Simulation summary

harmonic transition-state theory on r²SCAN+rVV10//rev-vdW-DF2 predicts that the reaction Hf(cyclo[C(CH2)CHCHCHCH])(MeCp)* → Hf(MeCp)* + cyclo[C(CH2)CHCHCHCH]* on Hf/N-terminated HfN(100) (remark: the same calculation in rev-vdW-DF2 missed its lab check on barriers; the barrier may be far too high, as the path may not begin at the reactant's lowest pose; DFT didn't follow the whole path) has a log10(k_rev/s⁻¹) at 300 °C, per site at unit coverages of 4.8.
harmonic transition-state theory on r²SCAN+rVV10//rev-vdW-DF2 predicts that the reaction SiH3N(C(CH3)(NCH3))(CH3)* → Me-amd* + SiH3* on Ni(111) (Me-amd: N,N'-dimethylacetamidinate) (remark: the same calculation in rev-vdW-DF2 missed its lab check on barriers; it probably has a faster way to split; only an estimate, as no saddle converged; a reactant or product has no intact minimum) has a log10(k_rev/s⁻¹) at 300 °C, per site at unit coverages of -11.5.
harmonic transition-state theory on optB88-vdW//rev-vdW-DF2 gives hydrogen loss from adsorbed H2O2 (H2O2* → OOH* + H*) on the Ir(111) slab carrying 1.9 preadsorbed C5H4Me groups per nm² (surface cell area 1.61 nm²) (remark: the same calculation in rev-vdW-DF2 missed its lab check on clean surfaces' barriers; an adsorbed state may be short-lived) a log10(k_rev/s⁻¹) at 300 °C, per site at unit coverages of 7.2.
harmonic transition-state theory on rev-vdW-DF2 gives SiBr2CH3(ads) → SiBrCH3(ads) + Br(ads) on hexagonal MoSi2(10-11) (Si termination) (remark: this method missed its lab check on barriers; the surface itself rearranges; no saddle, as the path falls straight to the products) a log10(k_rev/s⁻¹) at 300 °C, per site at unit coverages of 4.7.